DFT results

Pb3Te2At2 (C2/m) was studied in r²SCAN+rVV10, where its cell volume per atom equals 40 Å³ per atom.